- (11$\bar{2}$0)-oriented hexagonal C$_2$N$_2$NbTa$_3$ surface in P$\bar{6}$m2, No. 187, film thickness 6.0 Å: DFT-HSE06 electron work function 4.34 eV
- TiTaW4 in Cmmm, (100) surface, 8.9 Å film: DFT-PBEsol electron work function 4.78 eV
- BiRb$_3$, (110) surface slab, approx. thickness 10 Å, K instead of the outermost Rb: DFT-PBEsol (remark: doubtful) electron work function 2.79 eV
- (10$\bar{1}$0)-oriented hexagonal AgInSr surface in P$\bar{6}$2m, No. 189, film thickness 13.5 Å: HISS electron work function 2.59 eV
- (001)-oriented A15 Mo surface, film thickness 10.6 Å: DFT-r2SCAN electron work function 4.10 eV [measured: Mo (bcc, Im-3m): work function 4.53 eV (single crystal, (001) face)]
- Mo$_2$NbV$_6$, (001) surface slab, approximately 9 Å thick, indexed in the unit cell of the ordered structure: SG4 electron work function 3.65 eV
- (001)-oriented orthorhombic AgBaMg surface in Pnma, No. 62, film thickness 17.9 Å: HSE12s electron work function 2.26 eV
- Ba2MgAl2As4 in C2/m, (010) surface, 6.1 Å film: DFT (LDA) (remark: doubtful: the cell's symmetry or starting geometry may have kept it from a lower structure) electron work function 3.64 eV
- Bi2Te3, neutral Bi vacancy (6-fold site) in a sheet, 30-atom cell: DFT-r2SCAN (remark: doubtful) electron work function 4.05 eV
- (010)-oriented monoclinic AlBiS$_2$ surface in P2/c, No. 13, film thickness 10.5 Å: DFT-PBEsol electron work function 4.94 eV
- (110)-oriented tetragonal CaLa$_2$Mg surface in P4/mmm, No. 123, film thickness 11.3 Å: DFT-HSE06 electron work function 2.94 eV
- Mg2NbPd3 in P4/mmm, (110) surface, 4.1 Å film: DFT-HSE06 electron work function 4.05 eV